Relaxed structures from a DFT study of an N vacancy near the interface of Si3N4 on the polar faces of GaN

They can include metastable forms and reference structures, such as a clean host or a free molecule. Learned potentials proposed many of the starting structures, and made any amorphous part.

A reaction's end (Ga75H23N145Si50, charge +1), relaxed in HSE06:
293
Lattice="11.4786 0 0 -0.4415 11.4701 0 -0.2932 -0.2245 23.9293" pbc="T T T"
H 7.247 10.3 0.025
N 10.161 1.228 0.447
N 0.028 6.627 0.544
N 9.185 4.404 0.686
N 6.995 1.964 0.82
N 3.84 2.712 0.84
N 0.762 3.564 0.838
N 6.133 4.98 0.764
N 2.165 8.856 0.843
N 10.538 9.634 0.797
N 4.307 11.084 0.777
N 1.686 0.43 0.866
N 3.054 5.774 0.89
N 8.307 7.357 0.933
N 5.265 8.076 0.905
N 7.418 10.4 1.013
Ga 8.74 2.498 1.253
Ga 9.231 10.97 1.322
Ga 0.403 1.679 1.363
Ga 5.692 3.172 1.41
Ga 10.952 4.873 1.417
Ga 4.753 6.259 1.418
Ga 1.779 7.028 1.37
Ga 10.134 7.839 1.357
Ga 0.84 10.18 1.399
Ga 6.531 0.269 1.451
Ga 3.378 0.898 1.454
Ga 2.582 4.08 1.468
Ga 7.847 5.561 1.459
Ga 3.916 9.336 1.496
Ga 7 8.613 1.566
N 0.352 1.742 3.343
N 8.797 2.506 3.275
N 10.966 4.833 3.342
N 10.104 7.846 3.322
N 9.218 10.938 3.305
N 6.532 0.195 3.406
N 3.475 0.947 3.408
N 5.653 3.261 3.372
N 2.568 3.999 3.414
N 7.875 5.55 3.384
N 4.814 6.316 3.391
N 1.688 7.089 3.36
N 3.906 9.364 3.418
N 0.811 10.122 3.375
N 7.002 8.612 3.472
Ga 1.681 0.452 3.983
Ga 10.09 1.238 3.993
Ga 7.011 1.996 3.954
Ga 3.901 2.732 4.027
Ga 0.8 3.509 3.999
Ga 9.211 4.268 3.982
Ga 6.101 5.028 4.019
Ga 3.021 5.805 3.978
Ga -0.054 6.601 4.02
Ga 8.35 7.334 4.02
Ga 2.119 8.86 4.024
Ga 10.527 9.647 3.981
Ga 7.454 10.428 4.007
Ga 5.226 8.083 4.057
Ga 4.343 11.157 4.056
N 7.005 1.989 5.933
N 9.215 4.276 5.94
N 1.685 0.458 5.964
N 10.09 1.224 5.962
N 3.901 2.742 5.981
N 0.805 3.511 5.96
N 6.113 5.032 5.964
N 3.017 5.805 5.951
N -0.07 6.584 5.975
N 8.34 7.345 5.97
N 5.22 8.095 5.995
N 2.125 8.874 5.978
N 10.523 9.647 5.95
N 7.45 10.417 5.964
N 4.34 11.16 6.003
Ga 6.555 0.213 6.596
Ga 3.443 0.966 6.619
Ga 0.377 1.731 6.62
Ga 8.76 2.493 6.582
Ga 5.671 3.243 6.589
Ga 2.576 4.022 6.593
Ga 10.979 4.789 6.592
Ga 7.88 5.549 6.558
Ga 4.78 6.297 6.592
Ga 1.71 7.084 6.595
Ga 10.101 7.878 6.603
Ga 6.995 8.63 6.567
Ga 3.889 9.373 6.608
Ga 0.807 10.153 6.615
Ga 9.21 10.915 6.608
N 8.757 2.502 8.542
N 5.666 3.238 8.548
N 7.876 5.562 8.504
N 4.786 6.285 8.544
N 6.98 8.636 8.518
N 6.543 0.2 8.564
N 3.441 0.966 8.58
N 0.384 1.726 8.601
N 2.577 4.015 8.555
N 10.995 4.796 8.556
N 1.713 7.086 8.55
N 10.103 7.905 8.578
N 3.881 9.361 8.552
N 0.812 10.15 8.6
N 9.206 10.915 8.581
Ga 9.207 4.301 9.121
Ga -0.05 6.599 9.143
Ga 8.306 7.358 9.083
Ga 5.215 8.08 9.126
Ga 10.081 1.236 9.197
Ga 6.991 1.983 9.188
Ga 3.896 2.748 9.211
Ga 0.839 3.509 9.232
Ga 6.123 5.016 9.155
Ga 3.015 5.791 9.193
Ga 2.13 8.86 9.222
Ga 7.432 10.404 9.186
Ga 4.315 11.143 9.173
Ga 1.705 0.445 9.283
Ga 10.542 9.697 9.259
N 8.305 7.393 11.014
N 10.056 1.25 11.143
N 9.214 4.352 11.053
N 6.152 4.987 11.121
N 3.008 5.787 11.139
N -0.068 6.654 11.11
N 5.214 8.038 11.063
N 4.274 11.091 11.115
N 6.997 1.968 11.161
N 3.898 2.752 11.17
N 0.835 3.523 11.23
N 2.136 8.829 11.187
N 7.416 10.399 11.162
N 1.71 0.419 11.273
N 10.54 9.742 11.367
Ga 10.98 4.854 11.646
Ga 10.047 7.915 11.565
Ga 6.466 0.168 11.721
Ga 8.772 2.58 11.706
Ga 7.886 5.627 11.683
Ga 4.795 6.243 11.711
Ga 6.943 8.604 11.687
Ga 3.922 9.285 11.744
Ga 0.35 1.711 11.848
Ga 5.665 3.215 11.775
Ga 1.715 7.049 11.83
Ga 3.487 0.962 11.861
Ga 2.609 4.04 11.924
Ga 9.099 11.022 11.879
Ga 0.934 10.1 12.022
H 9.165 8.454 13.295
H 0.196 1.53 13.392
H 3.745 1.11 13.451
N 6.096 0.021 13.555
N 8.93 3.02 13.557
N 10.898 5.17 13.594
N 8.287 5.927 13.565
N 5.004 6.07 13.612
N 6.805 8.3 13.572
N 2.943 4.23 13.805
N 1.629 7.013 13.774
H 10.681 7.723 13.75
N 4.036 8.7 13.758
N 9.013 0.035 13.931
N 5.568 3.125 13.866
H 0.036 4.442 13.997
N 1.505 9.744 13.973
H 6.539 3.363 14.095
Si 9.224 4.635 14.086
Si 8.24 7.554 14.082
H 4.296 9.627 14.126
Si 5.4 7.591 14.219
Si 0.06 6.688 14.34
Si 4.538 4.616 14.365
H 0.469 2.615 14.496
Si 2.426 8.336 14.509
H 9.313 11.027 14.49
Si 5.577 1.339 14.586
Si 6.951 11.214 14.627
Si 8.821 1.762 14.712
N 0.566 3.367 15.181
N 7.246 1.404 15.281
Si 2.189 3.876 15.288
Si 0.89 10.579 15.263
N 1.524 0.786 15.503
N 9.237 4.367 15.743
N 10.667 10.638 15.676
N 8.524 7.932 15.768
N 4.655 0.447 15.909
N 10.092 1.84 15.902
N 3.382 2.716 15.855
N 5.703 7.645 15.918
N 6.594 10.188 15.92
N -0.335 6.746 16.03
N 4.703 4.812 16.091
Si 10.618 3.453 16.184
N 2.822 8.038 16.196
Si -0.106 0.8 16.276
Si 3.021 1.157 16.291
H 9.097 5.136 16.384
N 1.956 5.229 16.412
Si 7.052 8.608 16.421
Si 9.834 7.578 16.864
Si 4.395 7.924 16.936
N 1.291 10.019 16.899
Si 5.277 10.865 16.929
Si 4.538 3.323 16.996
H 6.42 2.04 17.071
Si 3.456 5.381 17.211
Si 0.513 5.707 17.2
Si -0.361 10.199 17.303
N 4.257 9.575 17.542
N 11.071 4.19 17.63
Si 2.518 9.161 17.611
N 5.691 2.338 17.724
H 6.815 6.038 17.823
N 2.58 1.349 17.93
N 10.313 8.899 17.919
N -0.148 0.315 17.995
N 9.401 6.43 18.05
N 4.077 6.681 18.111
N 7.107 8.759 18.134
N 6.853 0.114 18.175
N 3.502 3.991 18.208
H 2.04 0.61 18.352
N 0.612 6.731 18.6
H 8.718 2.133 18.728
Si 7.934 5.985 18.779
Si 2.679 2.718 18.949
Si 7.379 10.354 18.873
N 9.647 2.195 19.131
Si 10.061 3.872 19.069
Si 5.907 1.269 19.161
N 8.361 4.425 19.333
N 2.115 8.835 19.336
Si 10.37 0.675 19.426
Si 10.564 6.501 19.363
N 8.989 10.659 19.487
Si 10.114 9.282 19.627
Si 6.51 8.116 19.709
Si 4.284 6.266 19.835
N 4.987 -0.077 19.954
N 1.309 3.024 19.975
Si 1.607 7.258 19.954
N 3.831 2.277 20.117
N 10.93 4.971 20.077
N 5.431 4.893 20.18
N 7.506 6.849 20.23
N 2.57 5.854 20.279
N 9.896 7.759 20.302
N 4.905 7.917 20.265
N 6.648 9.742 20.305
N 6.41 2.475 20.365
Si 7.114 4.048 20.439
N 2.144 0.312 20.506
Si 1.129 4.651 20.62
N -0.022 9.88 20.57
Si 1.725 10.056 20.576
Si 3.78 0.718 20.804
Si 4.905 3.351 20.762
Si 4.79 9.731 20.798
N 10.997 0.923 21.14
Si 1.137 1.592 21.06
H -0.384 10.69 21.089
Si 8.695 7.358 21.462
H 0.149 8.216 21.502
N 0.696 7.359 21.556
N 3.148 9.882 21.664
Si 7.269 10.08 21.909
N 8.377 0.266 22.146
N 7.367 4.302 22.174
N 0.772 4.823 22.325
N 8.204 8.728 22.311
N 4.522 3.622 22.416
N 9.547 6.019 22.359
N 5.539 10.139 22.394
H 7.572 0.81 22.469
N 4.078 0.929 22.477
Si 9.81 1.248 22.508
N 1.679 2.295 22.542
N 10.123 3.023 22.525
H 5.486 6.11 22.564
Si -0.168 6.228 22.649
Si 8.972 4.389 22.84
Si 5.788 4.715 22.943
Si 3.431 2.397 23.049
Si 0.38 3.344 23.046
Si 4.061 10.82 22.956
H 10.177 9.393 23.707
H 5.013 7.905 23.817
H 1.925 8.633 23.753
H 7.965 7.29 23.853
